## GaSiO3 [P-31m]
vdW-DF2 results
remark: doubtful: it includes the strain energy of another functional's geometry
ΔEf: -2.21 eV/atom

## Sc5ZrN6 [C2/m]
DFT (PBEsol) results
ΔEf: -2.09 eV/atom

## Zn8Te3Se5 [Cm]
r2SCAN+D3(BJ) results
ΔEf: -0.58 eV/atom

## RuFe5Ti3Ge3 [Imm2]
BEEF-vdW results
ΔEf: -0.48 eV/atom

## Sr6Si2SO [C2/m]
MACE-MPA-0 (machine-learned potential) results
ΔEf: -1.11 eV/atom

## Cd2RbCsP2 [P-3m1]
DFT (PBEsol) results
ΔEf: -0.34 eV/atom

## Hf3Ti2Se10 [C2/m]
r2SCAN+D3(BJ)-ATM results
remark: doubtful: it includes the strain energy of another functional's geometry
ΔEf: -1.44 eV/atom

## In4Hf3O12 [P1]
r2SCAN meta-GGA results
ΔEf: -2.80 eV/atom

## BiCa2Sb [R3m]
r2SCAN meta-GGA results
ΔEf: -0.95 eV/atom

## CuAg3La4 [P4/mmm]
PET-OMAD-S (machine-learned potential) results
ΔEf: -0.31 eV/atom

## In2AgTe3I [Cm]
AM05 results
remark: doubtful: it includes the strain energy of another functional's geometry
ΔEf: -0.32 eV/atom

## SnCdAg2Te3Se [Cm]
DFT (PBEsol) results
ΔEf: -0.18 eV/atom

## Sc4GeO8 [C2/m]
SevenNet-l3i5+D3(BJ) (machine-learned potential) results
ΔEf: -3.09 eV/atom

## Ga8Pd4Y [I4/mmm]
r2SCAN meta-GGA results
ΔEf: -0.56 eV/atom

## Sn2HfS2Se4 [C2/m], two-dimensional structure, thickness 1 layer
rVV10 results
ΔEf: -0.56 eV/atom

## AuBa2N2 [C2/c]
r2SCAN meta-GGA results
ΔEf: -0.69 eV/atom

## CoTeO3 [Pnma]
N12 results
remark: not the ground state; doubtful: it includes the strain energy of another functional's geometry
ΔEf: -0.83 eV/atom

## NiCo2Ir [P4/mmm]
OFR2 results
remark: doubtful: it includes the strain energy of another functional's geometry
ΔEf: 0.03 eV/atom

## RhPt5 [Cmmm]
r2SCAN-L results
remark: doubtful: it includes the strain energy of another functional's geometry
ΔEf: 0.00 eV/atom

## CrAg2Cs2Te4 [C2/m]
HSE06 hybrid DFT results
ΔEf: -0.61 eV/atom

## AgNCO [R-3]
r2SCAN meta-GGA results
ΔEf: 0.33 eV/atom

## MoVSi [P-62m]
HSE06 hybrid DFT results
remark: doubtful: it includes the strain energy of another functional's geometry
ΔEf: -0.46 eV/atom

## PdRh4 [Immm]
vdW-DF3-opt1 results
remark: doubtful: it includes the strain energy of another functional's geometry
ΔEf: 0.05 eV/atom

## AgZr4Hf [P4/mmm]
r2SCAN meta-GGA results
ΔEf: -0.01 eV/atom